Task: estimate the harmonic transition-state theory on rev-vdW-DF2 result for the reaction Rh(CH2CHCHCH2)(Cp)* → Rh(CH2CHCCH2)(Cp)* + H* on Rh(111) precovered with 10.2 O per nm² (1.57 nm² cell) (remark: this method missed its lab check on clean surfaces' barriers; any barrier to entering the layer is left out; may be too fast, as any rise to the separated fragments isn't counted).
Answer: log10 of the reactive sticking coefficient at 300 °C, neglecting site blocking by the layer -0.4

Task: estimate the DFT (r2SCAN) result for zinc replacing niobium (Zn_Nb) in NbB2 [No. 191].
Answer: Bader charge on Zn 0.99 e, local magnetic moment on Zn 0 μ_B, relaxation volume ΔV_rel -0.8 Å3, shortest zinc-boron distance 2.43 Å and shortest zinc-niobium distance 3.09 Å

Task: estimate the HSE06 ΔSCF on r²SCAN+rVV10 geometries result for an N atom (in C4H12N2Sb; bonded to 2 C and Sb, and to Hf of the surface; one of 2 alike) of the adsorbed product of the step O-H* + Sb(NMe2)3 → O-Sb(NMe2)2* + HNMe2 on hydroxylated monoclinic HfO2 (-111) facet with 2.3 terminal OH and 2.3 μ-OH groups per nm² (coverage 0.76 per nm²) (remark: its lab check passed, but had no case like this; the product may have lower forms; less sure, as electrons probably drifted into a level that the hole pulls down).
Answer: EB(N 1s) (adsorbate-free surface E_vac = 0, calibrated to one experimental line) 403.91 eV

Task: estimate the transition-state theory with Eckart tunneling on PBE0-D3(BJ)//ωB97X-D3(BJ) result for the exchange reaction GeCl4(g) + BBr3(g) → GeBrCl3(g) + BBr2Cl(g) (remark: not checked against measurements).
Answer: log₁₀ of the second-order rate constant (cm³ molecule⁻¹ s⁻¹) in the infinite-pressure limit at 100 °C -28.1, log₁₀ of the second-order rate constant (cm³ molecule⁻¹ s⁻¹) in the infinite-pressure limit at 200 °C -25.3, log₁₀ of the second-order rate constant (cm³ molecule⁻¹ s⁻¹) in the infinite-pressure limit at 300 °C -23.5 and log₁₀ of the second-order rate constant (cm³ molecule⁻¹ s⁻¹) in the infinite-pressure limit at 400 °C -22.1

Task: estimate the RPBE on r²SCAN geometries result for a cadmium interstitial defect (Cd_i) in Nb2N [No. 162] (remark: not checked against measurements).
Answer: Cd defect formation energy (reference: elemental bulk Cd) 7.36 eV

Q: What does DFT (r2SCAN) give for an H atom (neighbours In at 1.90 Å (which has 5 O), In at 2.00 Å (3 O); nearest O at 2.58 and 2.67 Å) at an O vacancy with one H 2.1 Å away (charge -1; as H on metal; the missing O was bonded to 3 In and 1 Zn; the metals nearest to the vacant site are In at 1.6 Å, In at 1.8 Å, Zn at 2.4 Å, In at 2.8 Å and In at 3.5 Å) in amorphous 10:1:1 indium-gallium-zinc oxide (remark: such values missed their lab check, which had only other elements; a learned potential made the glass; it may ionize in a larger cell; metals trap two of the electrons, and in HSE06 such forms are almost never as stable as charge +1)?
A: The ²H QCC (C_Q) is 0.055 MHz and the EFG asymmetry parameter η is 0.15.

Task: estimate the DFT (r2SCAN) result for an O atom (neighbours Zn at 1.97 Å (which has 4 O), Zn at 2.05 Å (4 O), Zn at 2.07 Å (5 O), In at 2.10 Å (6 O)) in a-InZnO (In:Zn = 1:2) (defect-free, quenched sample 5) (remark: not checked against measurements; a learned potential made the glass).
Answer: initial-state chemical shift of the O 1s binding energy from its mean in the defect-free film -0.33 eV

Task: estimate the transition-state theory on r²SCAN+rVV10 result for the reaction O-SiH(NMe2)2* + H2O → O-SiH(NMe2)(OH)* + HNMe2 (co-reactant's ligand exchange; following O-H* + SiH(NMe2)3 → O-SiH(NMe2)2* + HNMe2; the grafted Si is bonded to one O of the surface) on (0001) surface of α-Al2O3, hydroxylated with 15.3 bridging OH per nm² (1.37 nm² cell) (remark: this method missed its lab check on barriers; a higher saddle may lie on the way).
Answer: log10 of the barrier-crossing rate in s⁻¹ per vacant site from the gas phase at 100 °C and 1 Torr -15.2, log10 of the barrier-crossing rate in s⁻¹ per vacant site from the gas phase at 200 °C and 1 Torr -11.6, log10 of the barrier-crossing rate in s⁻¹ per vacant site from the gas phase at 300 °C and 1 Torr -9.2, log10 of the barrier-crossing rate in s⁻¹ per vacant site from the gas phase at 400 °C and 1 Torr -7.5, log10 of the first-order rate constant in s⁻¹ for barrier crossing from the adsorbed state at 100 °C -13.6 and log10 of the first-order rate constant in s⁻¹ for barrier crossing from the adsorbed state at 200 °C -8.2

Q: What does r²SCAN+rVV10 give for the band of the Si-H stretch of SiH bonded to three Ru (one mode per cell) at the reacting site after the step SiH3(NiPr2) → SiH3* + NiPr2* on clean Ru(0001) (1.0 nm² cell) (remark: not checked against measurements; the product may have lower forms)?
A: The per-cell infrared absorption intensity for light polarized normal to the surface is 23 km/mol.

Task: estimate the r²SCAN on HSE06 geometries result for the titanium–oxygen complex (Ti_Ga–O_i) in β-Ga2O3 [No. 12] (charge 0, spin 1/2, on the Ga site with 6 O at a mean 2.00 Å, about C1 symmetry, nucleus: O with 3 Ga at 1.84 to 1.93 Å, 2.24 Å from the atom with the most spin) (remark: this charge is never the stable one; in a test radical the isotropic part was over 25% off the all-electron value).
Answer: isotropic ¹⁷O HFCC -35.7 MHz and A_dip(¹⁷O) (A∥ = A_iso + 2A_dip) -18.9 MHz

Q: What does r²SCAN on PBEsol geometries give for molybdenum atoms randomly occupying iridium lattice sites in Ir [No. 225] (12.0 per 100 lattice sites)?
A: The DOS at EF is 0.79 states/(eV atom).

Task: estimate the HSE06 on r²SCAN geometries result for a Ga atom (bonded to 4 O; 3.32 Å from the defect) at interstitial H (charge -1; as H on metal; nearest metals Zn at 1.7 Å, In at 1.9 Å, In at 2.7 Å, In at 3.3 Å and Ga at 3.3 Å) in amorphous 5:1:3 indium-gallium-zinc oxide (remark: such values missed their lab check; a learned potential made the glass; usually not the lowest form at this charge).
Answer: ⁷¹Ga quadrupole coupling constant (C_Q) -14.5 MHz